Simulation summary

crystal & system & method & remark & result \\
\hline
GeSe$_{2}$ glass & reaction Se-Se + CH3OH → Se-OCH3 + H-Se of one molecule with one Se-Se bond, at one 2.38 Å bond picked for a low transition state, with the attacked Se bonded to 1 Ge and 1 Se, and the leaving Se to 1 Ge and 1 Se at an angle of 96° to the bond & r2SCAN+rVV10 & a learned potential made the glass & calculated band gap at Γ of the host cell before the molecule is added 1.25 eV; calculated zone-center band gap of the supercell with the intact molecule next to the reaction site 1.35 eV; calculated Γ-point electronic gap of the cell in the reaction's final state 1.32 eV \\
homogeneous gas reaction in which SiBr$_{4}$ and TiCl$_{4}$ swap ligands to yield SiBr$_{3}$Cl and TiBrCl$_{3}$ & - & PBE0-D3(BJ)//ωB97X-D3(BJ) & not checked against measurements & enthalpy of reaction at 298 K -5.3 kJ mol⁻¹ \\
the gas-phase dissociative electron attachment e⁻ + Ti(NCO)(NMe2)3 → Ti(NCO)(NMe2)2⁻ + NMe2 & - & PBE0-D3(BJ)//ωB97X-D3(BJ) & not checked against measurements & 0 K thermochemical limit for the reaction 2.60 eV \\
a single Co adatom on bare Ge(100), with buckled dimers (p(2×2)) & including any reaction with the surface & r2SCAN+rVV10 & this method missed its lab check; may include a change of the surface itself; an atom lies within the surface; it reacts with the surface, and a lower structure may well be missing & −E$_{ads}$, relative to the free atom (positive for stable adsorption) 4.41 eV \\